First-principles data

crystal & symmetry & method & result \\
\hline
tetragonal Sc₅Ru₄Ge & P4/mmm, No. 123 & r2SCAN meta-GGA & plasma frequency 5.54 eV; rms Fermi velocity 6.29 ×10⁵ m/s; resistivity times mean free path 10.7 ×10⁻¹⁶ Ω m²; lowest plasma frequency 3.42 eV; highest plasma frequency 6.34 eV; resistivity times mean free path along best axis 8.21 ×10⁻¹⁶ Ω m² \\
olivine-type Mg₂SiS₄ & - & r2SCAN meta-GGA & elastic constant (C11) 94.1 GPa; elastic constant (C12) 39.2 GPa; elastic constant (C13) 32.8 GPa; elastic constant (C22) 94.5 GPa; elastic constant (C23) 33.0 GPa; elastic constant (C33) 148 GPa \\